{"formula": "4H-SiC(0001) with bilayer-height steps and H termination away from the reaction site", "case": "reaction Si2H6(g) → SiH3* + SiH3* (dissociative adsorption) at two neighbouring atoms of a step's edge (bare C and bare C), slab model with a 2.62 nm² lateral cell", "xc": "r²SCAN+rVV10", "d(Si–C) in the product (shorter of the two new bonds) [Å]": 1.92, "d(Si–C) in the product (longer of the two new bonds) [Å]": 1.92}
{"formula": "Ni diffusion along the Σ5(310)[001] STGB in fcc Ag", "xc": "RPBE", "remark": "the same calculation in r2SCAN missed its lab check", "relative stability of substitutional Ni (energy above the lowest-energy Ni state there) [eV]": 0.20, "substitutional nickel–silver vacancy pair energy relative to the most stable nickel state there [eV]": 0.57, "Ni interstitial(cy) energy relative to the Ni ground-state configuration there [eV]": 0.00}
{"formula": "polar orthorhombic Hf0.5Zr0.5O2 with Ti substituting for 6.25% of the cations", "case": "(001)-oriented film at 0% epitaxial strain, biaxial, one Hf15Zr15Ti2O64 special quasirandom structure, uniform switching through the Pbcm phase, oxygen ions passing through the cation planes", "xc": "r²SCAN+rVV10", "transition-state cell volume normalised by the number of cation sites [Å3]": 32.47, "calculated energy band gap (at the transition state) [eV]": 3.5}
{"formula": "amorphous InGaZnO4 of low density (5.53 g/cm³)", "case": "O atom (bonded to 1 In, 1 Ga and 2 Zn; 2.64 Å from the defect) at an O vacancy holding two H (charge +2; as one H on metal and a hydroxyl; the missing O was bonded to 2 In and 1 Zn; nearest metals In at 2.1 Å, In at 2.1 Å, Zn at 2.6 Å, Zn at 3.6 Å and Zn at 3.6 Å)", "xc": "HSE06 on r²SCAN geometries", "remark": "such values missed their lab check; a learned potential made the glass", "¹⁷O quadrupolar coupling constant C_Q [MHz]": 2.54}
{"formula": "reactant-side complex (gas-phase ligand exchange, AlH(CH3)2 + Al(C2H5)3 → AlH(C2H5)(CH3) + Al(C2H5)2(CH3))", "case": "in the singlet electronic state", "xc": "ωB97X-D3(BJ)", "ΔS(298 K, 1 bar) relative to separated reactants [J/(mol K)]": -193.7, "Al-Al bond length, additional bond between the reaction partners [Å]": 2.57, "Mayer bond order for the extra Al-Al bond linking the two reactants": 0.23, "r(H–Al) for the extra bond linking the two reactants [Å]": 1.73, "Mayer bond order of the additional H–Al bond between the two reactants": 0.46, "net Hirshfeld charge on the first reactant moiety [e]": -0.05}
{"formula": "β-Si3N4(0001) surface with 6.0 Cl atoms and 6.0 NH groups per nm²", "case": "reaction Cl* + aniline → NHPh* + HCl, supercell area 1.50 nm², p_gas = 10 Pa", "xc": "transition-state theory on optB88-vdW//r²SCAN+rVV10", "remark": "r2SCAN+rVV10 missed its lab check on sticking probabilities", "E_a(from adsorbed state, 250 °C) in the Arrhenius rate law [eV]": 1.70, "log10[k(250 °C)/s⁻¹] for the adsorbed precursor state reacting": -5.8, "log10 k_r (reverse reaction, k_r in s⁻¹) at 250 °C": -2.1, "log10 of the reactive uptake coefficient at 250 °C": -18.4}
{"formula": "aqueous-phase Nb–N bond scission by F⁻ in the model cluster NbO(OH)2-NHNbO(OH)2 for the oxidised surface of niobium nitride", "case": "3 additional explicit water molecules, 1 M etchant, pathway in which the metal first binds the incoming group", "xc": "LC-ωPBE-D3(BJ)/SMD//B3LYP-D4", "remark": "this method missed its lab check; includes the metal's uptake of water; the metal may hold too few waters; forms with a further bridge, which can be much lower, were left out", "reactant-complex free energy at 25 °C, referenced to the free reactants [kJ mol⁻¹]": -49.5, "Gibbs free energy of the first transition state (Nb-F bond formation) relative to the separated reactants at 25 °C [kJ mol⁻¹]": -42.3, "Gibbs free energy change from the separated reactants to the bond-intact intermediate bearing a new non-water ligand on the metal center at 25 °C [kJ mol⁻¹]": -94.7, "ΔG of the product complex vs. separated reactants (25 °C) [kJ mol⁻¹]": -128.0}
{"formula": "ordinary oxygen site in the vicinity of the interface of amorphous HfO2 on amorphous InGaZnO4", "case": "2.8 Å into the amorphous InGaZnO4 from interface 2, total charge +1, reaction: O-H → H on another O, sought towards the channel's middle", "xc": "r²SCAN", "remark": "one path at one site in one model; only H's modes are counted; not checked against measurements", "ZPE(TS) − ZPE(initial state), H isotope [eV]": -0.138, "ZPE(TS) − ZPE(initial state), D isotope [eV]": -0.097, "ZPE(transition state) − ZPE(final state) for hydrogen [eV]": -0.137, "zero-point shift of the backward barrier, ²H [eV]": -0.097, "change in reaction energy due to zero-point energy, for hydrogen [eV]": -0.001, "zero-point energy contribution to ΔE of reaction, with deuterium [eV]": 0.000}
{"formula": "Na + S system (two neutral atoms in free space)", "case": "vs. E_cm, classical scattering on the repulsive part of V(r), lowest state found", "xc": "scalar-relativistic CCSD(T)", "remark": "not checked against measurements", "σ_m at 100 eV [Å²]": 2.45, "σ_m at 300 eV [Å²]": 1.36, "σ_m at 1000 eV [Å²]": 0.622, "σ_m at 3000 eV [Å²]": 0.245}
{"formula": "amorphous In-Ga-Zn oxide (In:Ga:Zn = 5:1:3)", "case": "Ga atom (bonded to 4 O; 2.86 Å from the defect) at interstitial H (charge -1; as a hydroxyl; nearest metals Ga at 2.4 Å, In at 2.4 Å, In at 2.7 Å, Ga at 2.9 Å and In at 2.9 Å)", "xc": "r²SCAN", "remark": "such values missed their lab check; a learned potential made the glass; the structure isn't a minimum in HSE06; metals trap two of the electrons, and in HSE06 such forms are almost never as stable as charge +1; includes a lasting rearrangement of the glass", "⁷¹Ga NMR quadrupolar coupling parameter C_Q [MHz]": -17.3, "asymmetry η_Q of the quadrupole coupling tensor": 0.86}
{"formula": "bare Ru(0001) slab", "case": "C atom (in CH3; bonded to 3 H, and to 3 Ru of the surface) of reacted SiMe3F (split into C2H6FSi (on Ru) and CH3 (on Ru)), coverage = 0.99/nm2", "xc": "r²SCAN ΔSCF on r²SCAN+rVV10 geometries", "remark": "not checked against measurements; other products may be lower", "core-level C 1s binding-energy shift (relative to C bonded to 3 H and Si in gaseous SiMe3F, after adding the adsorbate-free surface's work function) [eV]": -0.54, "initial-state part of the C 1s shift (relative to C bonded to 3 H and Si in gaseous SiMe3F, after adding the adsorbate-free surface's work function) [eV]": 3.04, "final-state (screening) part of the C 1s shift (relative to C bonded to 3 H and Si in gaseous SiMe3F, after adding the adsorbate-free surface's work function) [eV]": -3.58}
{"formula": "an isolated pair of neutral Be and Ni atoms", "case": "lowest electronic state found, the interaction energy over the bare nuclei's repulsion", "xc": "scalar-relativistic r²SCAN", "remark": "not checked against measurements", "ratio of the interatomic potential to the unscreened nuclear Coulomb repulsion at 0.35 Å": 0.138, "ratio of the interatomic potential to the unscreened nuclear Coulomb repulsion at 0.4 Å": 0.112, "ratio of the interatomic potential to the unscreened nuclear Coulomb repulsion at 0.45 Å": 0.0920, "ratio of the interatomic potential to the unscreened nuclear Coulomb repulsion at 0.5 Å": 0.0759, "ratio of the interatomic potential to the unscreened nuclear Coulomb repulsion at 0.6 Å": 0.0507, "ratio of the interatomic potential to the unscreened nuclear Coulomb repulsion at 0.7 Å": 0.0331}